N3≡Si• + NH₂ near the polar-face Si₃N₄/GaN interface, 5.1 Å into amorphous Si₃N₄ from interface 2 (N face, (000-1), of GaN)
functional: HISS
remark: one site in one model; the site was built around H, so may be tight; a lower structure may be missing; not checked against measurements
binding energy with respect to a gas-phase NH₂ radical, positive when bound, with charge q = 0 before and after: 4.38 eV
binding energy of NH₂ (positive for bound) referenced to the free NH₂ radical, EF at the valence-band maximum of GaN: 2.46 eV
binding energy relative to an isolated NH₂ radical (positive if bound), EF at the middle of the GaN gap: 4.38 eV
binding energy (positive if bound) relative to a free NH₂ radical, Fermi level at the CBM of GaN: 3.80 eV

As dangling bond (backed by two Ga) with added NH2 near the interface of Al2O3 on As-terminated GaAs(001), in the GaAs, 0.7 Å away from interface 1 with Al₂O₃, top (001) face, arsenic termination
functional: r2SCAN
remark: one site in one model; the site was built around H, so may be tight; a lower structure may be missing; the passivant also bonds to other atoms; a nearby site is lower; a lower state of another sort isn't counted; not checked against measurements
binding energy with respect to a gas-phase NH₂ radical, positive when bound, with charge q = 0 before and after: 2.77 eV
binding energy of NH₂ (positive for bound) referenced to the free NH₂ radical, EF at the valence-band maximum of GaAs: 2.03 eV
binding energy relative to an isolated NH₂ radical (positive if bound), EF at the middle of the GaAs gap: 2.46 eV
binding energy (positive if bound) relative to a free NH₂ radical, Fermi level at the CBM of GaAs: 2.38 eV